Computed values

LAK ΔSCF on r²SCAN geometries gives an O atom (of a hydroxyl; neighbours Ga at 1.89 Å (which has 4 O), Ga at 1.92 Å (4 O); H at 0.972 Å; 0.97 Å from the defect) at interstitial H (charge +1; as a hydroxyl; nearest metals Ga at 2.4 Å, Ga at 2.5 Å, Ga at 2.9 Å, Ga at 3.1 Å and Zn at 3.3 Å) in amorphous Ga-Zn mixed oxide with a molar Ga-to-Zn ratio of 5:1 (remark: a learned potential made the glass; without the cell's charged background, about 0.2 eV higher per unit of positive charge) a ΔEB(O 1s) with respect to the pristine-film O average of 2.21 eV.
HSE06 ΔSCF predicts that an O atom (bonded to 3 In at 2.08 to 2.19 Å; 3.0 Å from the defect's centre; 3.1 Å into the amorphous In2O3 from the interface) at an In vacancy with added 3 H (charge +2; 3.5 Å into the amorphous In2O3 from the interface) in a stack of amorphous HfO2 on amorphous In2O3 (remark: atoms' shifts narrowly missed their lab check; one small model of the interface; includes a wider rearrangement of the stack) has a XPS binding-energy shift of O 1s from the same atom's defect-free value of 0.17 eV.
PBEsol ΔSCF on r²SCAN geometries predicts that a F dopant on an O site adjacent to a Ti vacancy in tetragonal SrTiO3 (space group #140) (charge -3, on the O site with 2 Ti at 1.96 Å and 4 Sr at 2.67 to 2.85 Å, atom: O with 1 Ti at 1.78 Å and 4 Sr at 2.51 to 2.78 Å, 2.1 Å from the defect) (remark: such values missed their lab check) has a ΔEB(O 1s) relative to the same site in the perfect lattice of -0.46 eV and an O 1s core-level binding energy shift relative to the average over O sites in the perfect crystal of -0.47 eV.
HSE06 ΔSCF on r²SCAN+rVV10 geometries predicts that an O atom (in C4H10AlO; bonded to C and Al; accepting an H bond from O) of the adsorbed product of the step O-AlEt2* + H2O2 → O-AlEt(OEt)* + H2O (earlier: AlEt3 monomer binds at O-H and loses Et as C2H6) on hydroxylated α-Al2O3(0001), with 15.3 bridging OH per nm² (coverage 0.73 per nm²) (remark: not checked against measurements; the product may have lower forms) has a BE(O 1s) − BE(O 1s of O bonded to H and O in gaseous H2O2) of -5.73 eV.
LAK ΔSCF on r²SCAN geometries predicts that an O atom (bonded to 2 Zr at 2.14 to 2.18 Å and 2 Hf at 2.18 to 2.19 Å; 2.8 Å from the defect's centre; 4.3 Å into the orthorhombic Hf0.5Zr0.5O2 from the electrode's outer plane that the polarization points towards) at an O vacancy (1.5 Å outside the electrode's outer plane that the polarization points towards) in a stack of TiN(111)/orthorhombic Hf0.5Zr0.5O2/TiN(111) stack with 5.6 additional O atoms per nm² (remark: atoms' shifts narrowly missed their lab check; one small model of the interface; the oxide has a head-to-head domain wall; includes a wider rearrangement of the stack; atoms move off their sites; the shift's zero is unsure by a few tenths of an eV) has a chemical shift of the O 1s line relative to its mean in defect-free orthorhombic Hf0.5Zr0.5O2 3 to 5.5 Å from the metal of -0.08 eV.
PBEsol ΔSCF on HSE06 geometries gives an O atom (bonded to 2 Si at 1.60 Å with an angle of 152°; 2.6 Å from the defect's centre; 2.9 Å into the amorphous SiO2 from the SiO2/HfO2 interface nearest the channel's upper face) at interstitial O (charge 0; 1.1 Å into the amorphous SiO2 from the Si/SiO2 interface at the channel's upper face) in a stack of HfO2/SiO2 on Si(001) (remark: atoms' shifts narrowly missed their lab check; one small model of the interface; atoms move off their sites) a XPS binding-energy shift of O 1s from the same atom's defect-free value of -0.02 eV, an initial-state part of the defect-induced O 1s BE shift (same atom, with vs. without the defect) of -0.04 eV and a core-hole screening contribution to the O 1s shift with respect to the same atom in the absence of the defect of 0.02 eV.
PBEsol ΔSCF on HSE06 geometries gives an O atom (bonded to 1 Al at 1.76 Å, 1 Ga at 1.85 Å and 1 Mg at 1.99 Å; bonded to the added Mg; 0.5 Å into the amorphous Al2O3 from the interface) at a Ga dangling bond (backed by two As and one O) with Mg in place of the Ga (charge 0; at the interface) in a stack of Al2O3 on the Ga-terminated (001) face of GaAs (remark: atoms' shifts narrowly missed their lab check; one small model of the interface; includes a wider rearrangement of the stack; atoms move off their sites; the defect has rebonded away from its first site) an O 1s core-level shift with respect to the mean binding energy in the interior of a-Al2O3 without the defect of -1.66 eV, an oxygen 1s chemical shift excluding final-state screening, referred to the average photoemission line inside the amorphous Al2O3 film without the defect of -0.77 eV and an O 1s final-state shift, referenced to the mean peak position in the interior of the pristine amorphous Al2O3 of -0.89 eV.
HSE06 ΔSCF on r²SCAN geometries predicts that an O atom (of a hydroxyl; neighbours Zn at 2.05 Å (which has 5 O), In at 2.15 Å (5 O), In at 2.21 Å (5 O); H at 0.995 Å; 0.99 Å from the defect) at interstitial H (charge -1; as a hydroxyl; nearest metals In at 2.5 Å, In at 2.5 Å, Zn at 2.5 Å, In at 2.6 Å and In at 2.7 Å) in amorphous In-Ga-Zn oxide (In:Ga:Zn = 5:1:3) (remark: a learned potential made the glass; it may ionize in a larger cell; metals trap two of the electrons, and in HSE06 such forms are almost never as stable as charge +1; includes a lasting rearrangement of the glass; without the cell's charged background, about 0.2 eV higher per unit of positive charge) has a ΔEB(O 1s) with respect to the pristine-film O average of 1.21 eV.